DFT results

| Formula | Space group | Theory | Result |
|---|---|---|---|
| tetragonal Sc5Co4Si10 (scandium cobalt silicide) | #127 | r2SCAN | interband ε2 (3 eV) 13; interband ε2 (5 eV) 11 |
| rhombohedral Y-Pd-Zn compound Y4Pd2Zn | #166 | r2SCAN | interband ε2 (0.5 eV) 89; interband ε2 (0.75 eV) 68; interband ε2 (1 eV) 36; interband ε2 (1.25 eV) 21; interband ε2 (1.5 eV) 12; interband ε2 (2 eV) 7.9 |
| monoclinic La-Pt compound La7Pt5 | #12 | r2SCAN | interband ε2 (0.5 eV) 83; interband ε2 (0.75 eV) 51; interband ε2 (1 eV) 38; interband ε2 (1.25 eV) 29; interband ε2 (1.5 eV) 21; interband ε2 (2 eV) 12 |
| hexagonal Ni-Cu-Ga compound Ni5CuGa3 | #193 | r2SCAN | interband ε2 (3 eV) 9.3; interband ε2 (5 eV) 8.7 |
| SrPd4Pt | Cmmm | r2SCAN | interband ε2 (0.5 eV) 50; interband ε2 (0.75 eV) 39; interband ε2 (1 eV) 38; interband ε2 (1.25 eV) 37; interband ε2 (1.5 eV) 30; interband ε2 (2 eV) 18 |
| Ca2PtP | Amm2 | r2SCAN | interband ε2 (3 eV) 9.7; interband ε2 (5 eV) 4.3 |
| GaSnO2 | R-3m | r2SCAN | interband ε2 (3 eV) 1.5; interband ε2 (5 eV) 3.3 |
| hexagonal ordered Ti2In0.5Al0.5C | #187 | r2SCAN | interband ε2 (0.5 eV) 24; interband ε2 (0.75 eV) 30; interband ε2 (1 eV) 24; interband ε2 (1.25 eV) 21; interband ε2 (1.5 eV) 19; interband ε2 (2 eV) 20 |
| Nb10Si7 | P-31m | r2SCAN | interband ε2 (3 eV) 16; interband ε2 (5 eV) 12 |
| orthorhombic Li-In-Sn compound Li2InSn | #59 | r2SCAN | interband ε2 (0.5 eV) 45; interband ε2 (0.75 eV) 55; interband ε2 (1 eV) 42; interband ε2 (1.25 eV) 41; interband ε2 (1.5 eV) 29; interband ε2 (2 eV) 20 |
| orthorhombic Mg2GaSi (magnesium gallium silicide) | #38 | r2SCAN | interband ε2 (0.5 eV) 2.1; interband ε2 (0.75 eV) 5.3; interband ε2 (1 eV) 8.3; interband ε2 (1.25 eV) 8.6; interband ε2 (1.5 eV) 8.0; interband ε2 (2 eV) 13 |
| SrRhCu2 | Pmmn | r2SCAN | interband ε2 (0.5 eV) 35; interband ε2 (0.75 eV) 36; interband ε2 (1 eV) 26; interband ε2 (1.25 eV) 21; interband ε2 (1.5 eV) 17; interband ε2 (2 eV) 19 |
| tetragonal Sc-Ni-Rh compound Sc5Ni4Rh | #123 | r2SCAN | interband ε2 (0.5 eV) 41; interband ε2 (0.75 eV) 32; interband ε2 (1 eV) 18; interband ε2 (1.25 eV) 11; interband ε2 (1.5 eV) 9.0; interband ε2 (2 eV) 6.8 |
| cubic HgSe (mercury selenide) | #223 | r²SCAN+rVV10 | interband ε2 (0.5 eV) 4.4; interband ε2 (0.75 eV) 4.1; interband ε2 (1 eV) 3.9; interband ε2 (1.25 eV) 3.9; interband ε2 (1.5 eV) 4.1; interband ε2 (2 eV) 5.8 |
| trigonal ordered Ba0.5Ca0.5PtZn | #164 | r2SCAN | interband ε2 (0.5 eV) 37; interband ε2 (0.75 eV) 34; interband ε2 (1 eV) 22; interband ε2 (1.25 eV) 13; interband ε2 (1.5 eV) 16; interband ε2 (2 eV) 18 |
| orthorhombic Cu2PtSi (copper platinum silicide) | #44 | r2SCAN | interband ε2 (0.5 eV) 17; interband ε2 (0.75 eV) 31; interband ε2 (1 eV) 43; interband ε2 (1.25 eV) 25; interband ε2 (1.5 eV) 19; interband ε2 (2 eV) 19 |